Simulation summary

KSbSe2 in P2/c, -4.5% (100) biaxial strain, out-of-plane dimension fixed by HSE06@PBE → calculated band gap 1.6 eV
FeNi3Si8 in Cmmm by PET-OMat-S (machine-learned potential) → lowest optical phonon at the zone centre (negative if imaginary) 72.15 cm⁻¹